* P on Si's site near the interface of Si4O5N2 on Si(001), 1.0 Å into the Si from interface 1: HISS (remark: one site in one model; shallow levels aren't counted) stable defect charge state q from VBM to CBM of Si 1 e
* S-substituted N dangling bond (two Si neighbours) near the Si2N2O/Si(001) interface, 0.4 Å into the amorphous Si2N2O from interface 1: DFT-HSE06 (remark: one site in one model; shallow levels aren't counted) stable defect charge state q from VBM to CBM of Si 0.00 e